* yttrium nitride (P-6m2, No. 187): PET-OMAD-S (machine-learned potential) enthalpy of formation -1.41 eV atom⁻¹ [measured: YN (fcc, Fm-3m): formation enthalpy = -71.5 kcal/mol (298 K)]
* MnCuCo2Pt2Ni2 (P4/mmm): MACE-MPA-0 (machine-learned potential) enthalpy of formation -0.06 eV atom⁻¹
* BiGaSe2Te (R3m, No. 160): r2SCAN+D3(BJ)-ATM enthalpy of formation -0.35 eV atom⁻¹
* AgAu2In (F-43m, No. 216): PET-MAD-S 1.6 (machine-learned potential) enthalpy of formation -0.06 eV atom⁻¹
* Zr2GeSiO8 (I-4m2): DFT (PBE) enthalpy of formation -2.84 eV atom⁻¹
* HfNbO4 (Cmmm, No. 65): DFT (r2SCAN) enthalpy of formation -3.19 eV atom⁻¹
* Al2AsSb (R3m): DFT (PBE) enthalpy of formation -0.29 eV atom⁻¹
* Er2Fe2CoCu (Amm2): DFT (PBE) enthalpy of formation -0.14 eV atom⁻¹